Crystal, Case, Functional, Remark, Quadrupole coupling C_Q of ¹⁷O [MHz], Field-gradient asymmetry η
melt-quenched amorphous InGaZnO4 (quench rate 3 K/ps), "O atom (bonded to 2 Ga and 1 Zn; 2.43 Å from the defect) at interstitial H (charge -1; as H on metal; nearest metals In at 1.9 Å, In at 2.0 Å, Ga at 2.7 Å, Ga at 2.8 Å and Zn at 3.0 Å)", DFT-r2SCAN, such values missed their lab check; a learned potential made the glass; usually not the lowest form at this charge, 4.08, 0.45